Simulation summary

the aqueous oxidation of the Ge-Ge bond of GeH2(OH)-GeH3 (a cluster model of germanium) by peracetic acid, 3 further explicit waters, etchant at 1 mol/L, multistep oxidation
functional: B3LYP-D4/C-PCM
remark: this method missed its lab check; B3LYP-D4 and ωB97M-V disagree, so the saddle may be misplaced; ωB97M-V's barriers for Ge and SiGe are far above those from measured etch rates
Gibbs energy rise at 25 °C (between the two points that set ωB97M-V's barrier): 78.9 kJ/mol

Ge–Si bond cleavage in GeH2(OH)-SiH3 (a cluster model of SiGe) by F⁻ in aqueous solution, explicit solvation by 3 further H2O, 1 mol dm⁻³ etchant, by an associative mechanism
functional: B3LYP-D4/C-PCM
remark: this method missed its lab check; ωB97M-V's barriers for Ge and SiGe are far above those from measured etch rates
Gibbs energy rise at 25 °C (between the two points that set ωB97M-V's barrier): 152.4 kJ/mol

aqueous cleavage of the Ge-Ge bond of GeH3-GeH3 (a cluster model of germanium) by HF2⁻, direct mechanism with no adduct intermediate, 3 additional explicit waters, etchant concentration 1 mol/L
functional: B3LYP-D4/C-PCM
remark: this method missed its lab check; rough, as its top isn't a saddle; ωB97M-V's barriers for Ge and SiGe are far above those from measured etch rates
Gibbs energy rise at 25 °C (between the two points that set ωB97M-V's barrier): 160.2 kJ/mol

rupture of the Ge–H bond in Ge(GeH3)3-H (a cluster representing germanium) on reaction with HF2⁻ in aqueous medium, direct mechanism with no adduct intermediate, 3 additional explicit waters, etchant concentration 1 mol/L
functional: B3LYP-D4/C-PCM
remark: this method missed its lab check; ωB97M-V's barriers for Ge and SiGe are far above those from measured etch rates
Gibbs energy rise at 25 °C (between the two points that set ωB97M-V's barrier): 138.5 kJ/mol

In-O bond breaking by HF(aq) in In2O3 modeled as an In(OH)F(H2O)-OIn(OH)2(H2O) cluster, 1 M etchant, 3 more waters treated explicitly, bond from the metal to the incoming group forms first
functional: B3LYP-D4/C-PCM
remark: this method missed its lab check; the metal has fewer neighbors than in many solids, so may react far more easily than its film; the metal may hold too few waters; ωB97M-V's barriers on metals are below measured ones; forms with a further bridge, which can be much lower, were left out
Gibbs energy rise at 25 °C (between the two points that set ωB97M-V's barrier): 40.7 kJ/mol

Ga-P bond breaking by HBr(aq) in GaP modeled as a Ga(OH)2(H2O)-PH2 cluster, reactants plus 3 explicit H2O, preformed etchant complex conc. 1 M, incoming group attaches to the metal first
functional: B3LYP-D4/C-PCM
remark: this method missed its lab check; the metal has fewer neighbors than in many solids, so may react far more easily than its film; the metal may hold too few waters; ωB97M-V's barriers on metals are below measured ones
Gibbs energy rise at 25 °C (between the two points that set ωB97M-V's barrier): 63.1 kJ/mol

breaking of the Ge-Si bond in a cluster model of SiGe, GeH2(SiH3)-SiH3, on reaction with HF2⁻ in the aqueous phase, direct mechanism with no adduct intermediate, 3 additional explicit waters, etchant concentration 1 mol/L
functional: B3LYP-D4/C-PCM
remark: this method missed its lab check; ωB97M-V's barriers for Ge and SiGe are far above those from measured etch rates
Gibbs energy rise at 25 °C (between the two points that set ωB97M-V's barrier): 175.1 kJ/mol

Y–O bond cleavage by F⁻ in the yttrium silicate cluster model Y(OH)2(H2O)-OSi(OH)3 in aqueous solution, 1 M etchant, 3 more waters treated explicitly, bond from the metal to the incoming group forms first
functional: B3LYP-D4/C-PCM
remark: this method missed its lab check; rough, as its top isn't a saddle; the metal has fewer neighbors than in many solids, so may react far more easily than its film; the metal may hold too few waters; ωB97M-V's barriers on metals are below measured ones; forms with a further bridge, which can be much lower, were left out
Gibbs energy rise at 25 °C (between the two points that set ωB97M-V's barrier): 24.0 kJ/mol

the aqueous cleavage of the Y-O bond of Y(OH)F(H2O)-OY(OH)2(H2O) (a cluster model of Y2O3) by acid hydrolysis with H3O⁺, 3 further explicit waters, etchant at 1 mol/L, hydrolysis
functional: B3LYP-D4/C-PCM
remark: this method missed its lab check; the metal has fewer neighbors than in many solids, so may react far more easily than its film; the metal may hold too few waters; ωB97M-V's barriers on metals are below measured ones; forms with a further bridge, which can be much lower, were left out
Gibbs energy rise at 25 °C (between the two points that set ωB97M-V's barrier): 46.8 kJ/mol

acid hydrolysis of the Si–C bond in Si(CH2SiH3)2F-CH2SiH3 (a cluster model of SiC or SiCO) by H3O⁺ in aqueous solution, direct mechanism with no adduct intermediate, 3 additional explicit waters, etchant concentration 1 mol/L
functional: B3LYP-D4/C-PCM
remark: this method missed its lab check; probably too high, as the hydronium must stay beside the bond
Gibbs energy rise at 25 °C (between the two points that set ωB97M-V's barrier): 175.5 kJ/mol

breaking of the Ge-O bond in a cluster model of GeO2, GeCl2(OH)-OGeH3, on reaction with HF2⁻ in the aqueous phase, explicit solvation by 3 further H2O, 1 mol dm⁻³ etchant, by an associative mechanism
functional: B3LYP-D4/C-PCM
remark: this method missed its lab check
Gibbs energy rise at 25 °C (between the two points that set ωB97M-V's barrier): 36.9 kJ/mol

aqueous-phase hydrolysis of the Ge-Si linkage by water in the Ge(SiH3)2F-SiH3 cluster representing SiGe, associative route in pure H₂O, 3 explicit waters in addition to the reactants
functional: B3LYP-D4/C-PCM
remark: this method missed its lab check; ωB97M-V's barriers for Ge and SiGe are far above those from measured etch rates
Gibbs energy rise at 25 °C (between the two points that set ωB97M-V's barrier): 171.0 kJ/mol

aqueous cleavage of the Si-N bond of Si(NH2)3-NH2 (a cluster model of silicon nitride) by H2O2 (keeping its O-O bond), explicit solvation by 3 further H2O, 1 mol dm⁻³ etchant, by an associative mechanism
functional: B3LYP-D4/C-PCM
remark: this method missed its lab check; ωB97M-V's Si-N barriers are far below those from measured etch rates
Gibbs energy rise at 25 °C (between the two points that set ωB97M-V's barrier): 49.5 kJ/mol

aqueous cleavage of the Si-Sb bond of SiH2(OH)-SbH2 (a cluster model of antimony-doped silicon) by water, direct reaction in pure water with 3 more waters included explicitly, no intermediate adduct
functional: B3LYP-D4/C-PCM
remark: this method missed its lab check
Gibbs energy rise at 25 °C (between the two points that set ωB97M-V's barrier): 71.8 kJ/mol

aqueous cleavage of the Si-O bond of SiF2-O in the ring SiF2O(SiH2O)2 (a cluster model of strained SiO2) by water, associative route in pure H₂O, 3 explicit waters in addition to the reactants
functional: B3LYP-D4/C-PCM
remark: this method missed its lab check
Gibbs energy rise at 25 °C (between the two points that set ωB97M-V's barrier): 29.1 kJ/mol

the aqueous cleavage of the Si-Si bond of SiH(OH)-Si on an edge of a ten-atom cage cut from silicon and capped with H, as on a (100) face (a cluster model of silicon) by water, 3 further explicit waters, in pure water, direct path with no adduct
functional: B3LYP-D4/C-PCM
remark: this method missed its lab check
Gibbs energy rise at 25 °C (between the two points that set ωB97M-V's barrier): 80.1 kJ/mol

attack of aqueous HF on native silicon oxide (modeled by the Si(OSiH3)3-H cluster) with rupture of the Si–H bond, explicit solvation by 3 further H2O, 1 mol dm⁻³ etchant, by an associative mechanism
functional: B3LYP-D4/C-PCM
remark: this method missed its lab check
Gibbs energy rise at 25 °C (between the two points that set ωB97M-V's barrier): 101.0 kJ/mol

HF2⁻-mediated Si–N bond breaking in the SiF3-NHSi(OH)3 cluster model of silicon nitride in water, explicit solvation by 3 further H2O, 1 mol dm⁻³ etchant, by an associative mechanism
functional: B3LYP-D4/C-PCM
remark: this method missed its lab check; ωB97M-V's Si-N barriers are far below those from measured etch rates
Gibbs energy rise at 25 °C (between the two points that set ωB97M-V's barrier): 21.9 kJ/mol

oxidation of the SiGe model compound Si(GeH3)(OH)2–H at the Si–H bond with HO2⁻ in aqueous solution, reactants plus 3 explicit H2O, etchant conc. 1 M, multistep oxidative route
functional: B3LYP-D4/C-PCM
remark: this method missed its lab check
Gibbs energy rise at 25 °C (between the two points that set ωB97M-V's barrier): 57.8 kJ/mol

aqueous cleavage of the Si-Si bond of SiH3-SiH3 (a cluster model of silicon) by water (helped by ethylenediamine), explicit solvation by 3 further H2O, 1 mol dm⁻³ etchant, by an associative mechanism
functional: B3LYP-D4/C-PCM
remark: this method missed its lab check
Gibbs energy rise at 25 °C (between the two points that set ωB97M-V's barrier): 75.2 kJ/mol

HF-induced gallium–nitrogen bond cleavage in [Ga(OH)3–NH2]⁻(aq) (a molecular model of GaN under basic conditions), 1 M etchant, 3 more waters treated explicitly, bond from the metal to the incoming group forms first
functional: B3LYP-D4/C-PCM
remark: this method missed its lab check; the metal has fewer neighbors than in many solids, so may react far more easily than its film; the metal may hold too few waters; ωB97M-V's barriers on metals are below measured ones
Gibbs energy rise at 25 °C (between the two points that set ωB97M-V's barrier): 17.0 kJ/mol

Ge-O bond breaking by HCl(aq) in GeO2 modeled as a Ge(OH)3-OGeH3 cluster, 1 M pre-complexed etchant, +3 explicit H2O, associative route
functional: B3LYP-D4/C-PCM
remark: this method missed its lab check
Gibbs energy rise at 25 °C (between the two points that set ωB97M-V's barrier): 25.9 kJ/mol

the aqueous cleavage of the Si-Si bond of Si(OH)3-SiH3 (a cluster model of silicon) by HF2⁻, 3 further explicit waters, etchant at 1 mol/L, associative path
functional: B3LYP-D4/C-PCM
remark: this method missed its lab check
Gibbs energy rise at 25 °C (between the two points that set ωB97M-V's barrier): 55.2 kJ/mol

H2O2-induced oxidation in water of the Ge–Si linkage in a Ge(SiH3)(OH)2–SiH3 cluster representing SiGe, reactants plus 4 explicit H2O, etchant conc. 1 M, multistep oxidative route
functional: B3LYP-D4/C-PCM
remark: this method missed its lab check; ωB97M-V's barriers for Ge and SiGe are far above those from measured etch rates
Gibbs energy rise at 25 °C (between the two points that set ωB97M-V's barrier): 70.7 kJ/mol

breaking of the Ga-Sb bond in a cluster model of GaSb, GaCl2(H2O)-SbH2, on reaction with OH⁻ in the aqueous phase, 3 additional explicit water molecules, 1 M etchant, hydrolysis
functional: B3LYP-D4/C-PCM
remark: this method missed its lab check; the metal has fewer neighbors than in many solids, so may react far more easily than its film; the metal may hold too few waters; ωB97M-V's barriers on metals are below measured ones
Gibbs energy rise at 25 °C (between the two points that set ωB97M-V's barrier): 173.1 kJ/mol

H3PO4 attack on Ga(OH)2(H2O)–OIn(OH)2(H2O) with rupture of the Ga–O bond in aqueous solution (molecular model of indium, gallium, zinc or tin oxides such as IGZO or ITO), 1 M etchant, 3 more waters treated explicitly, bond from the metal to the incoming group forms first
functional: B3LYP-D4/C-PCM
remark: this method missed its lab check; the metal has fewer neighbors than in many solids, so may react far more easily than its film; the metal may hold too few waters; ωB97M-V's barriers on metals are below measured ones; forms with a further bridge, which can be much lower, were left out
Gibbs energy rise at 25 °C (between the two points that set ωB97M-V's barrier): 54.8 kJ/mol

Si–O bond-breaking step in the wet etching of SiO2 (modeled by the Si(OH)2F-OSi(OH)3 cluster) by aqueous HF with acetic acid, 1 M pre-complexed etchant, +3 explicit H2O, associative route
functional: B3LYP-D4/C-PCM
remark: this method missed its lab check
Gibbs energy rise at 25 °C (between the two points that set ωB97M-V's barrier): 32.8 kJ/mol

aqueous oxidation of the Ge-Si bond of GeH-Si at a corner of a ten-atom cage cut from silicon and capped with H, as on a (111) face, with Si elsewhere (a cluster model of SiGe) by H2O2, reactants plus 3 explicit H2O, etchant conc. 1 M, multistep oxidative route
functional: B3LYP-D4/C-PCM
remark: this method missed its lab check; ωB97M-V's barriers for Ge and SiGe are far above those from measured etch rates
Gibbs energy rise at 25 °C (between the two points that set ωB97M-V's barrier): 126.1 kJ/mol

Zr–O bond cleavage by H3PO4 in the zirconium silicate cluster model Zr(OH)3-OSi(OH)3 in aqueous solution, 1 M etchant, 3 more waters treated explicitly, bond from the metal to the incoming group forms first
functional: B3LYP-D4/C-PCM
remark: this method missed its lab check; the metal has fewer neighbors than in many solids, so may react far more easily than its film; the metal may hold too few waters; ωB97M-V's barriers on metals are below measured ones; forms with a further bridge, which can be much lower, were left out
Gibbs energy rise at 25 °C (between the two points that set ωB97M-V's barrier): 55.0 kJ/mol

the aqueous cleavage of the Ge-H bond of GeH2(GeH3)-H (a cluster model of germanium) by HF, 3 further explicit waters, etchant at 1 mol/L, direct path with no adduct
functional: B3LYP-D4/C-PCM
remark: this method missed its lab check; ωB97M-V's barriers for Ge and SiGe are far above those from measured etch rates
Gibbs energy rise at 25 °C (between the two points that set ωB97M-V's barrier): 145.1 kJ/mol

Sn-O bond breaking by HCl(aq) in SnO2 modeled as a Sn(OH)3-OSn(OH)3 cluster, reactants plus 3 explicit H2O, preformed etchant complex conc. 1 M, incoming group attaches to the metal first
functional: B3LYP-D4/C-PCM
remark: this method missed its lab check; the metal has fewer neighbors than in many solids, so may react far more easily than its film; the metal may hold too few waters; ωB97M-V's barriers on metals are below measured ones; forms with a further bridge, which can be much lower, were left out
Gibbs energy rise at 25 °C (between the two points that set ωB97M-V's barrier): 44.7 kJ/mol

reaction in which OH⁻, accompanied by N(CH3)4⁺, splits the Si–N bond of the silicon nitride model fragment Si(NHSiH3)2(OH)-NHSiH3 in an aqueous medium, 1 M pre-complexed etchant, +3 explicit H2O, associative route
functional: B3LYP-D4/C-PCM
remark: this method missed its lab check; ωB97M-V's Si-N barriers are far below those from measured etch rates
Gibbs energy rise at 25 °C (between the two points that set ωB97M-V's barrier): 80.8 kJ/mol